Calculated properties

Crystal; Space group; Case; Functional; Result
AuInTe2; Pbcn; neutral Li interstitial, 32-atom cell; HSE06+D3(BJ); "calculated largest Eg near the Fermi energy 1.549 eV; calculated electronic gap between occupied and empty levels 0.000 eV"
monoclinic Si₂S₃Se; Cm; As_S (site 2 of 3), 1 in 24; HSE06+D3; "length of lattice vector a 11.65 Å; b 5.620 Å; lattice constant c 5.608 Å; ⟨dNN⟩ (dopant site, 2-fold coordination) 2.346 Å; relative variation of the volume per atom 0.159 %"
hexagonal SnCaLi; P6̄m2; (112̄0)-oriented surface, 7.3 Å film; DFT (r2SCAN); DOS near EF (about ±0.2 eV) 0.244 states/eV per atom
tetragonal VTiO₄; I4̄m2; -; DFT-LDA; "DOS near EF (about ±0.4 eV) 0.515 states/eV per atom; spin polarization near the Fermi level 67.82 %; largest local spin magnetic moment μ_spin 0.712 μ_B"